Calculated properties

## Ba2I2O (Ibam)
PBE results
electron band mass: 0.51 m0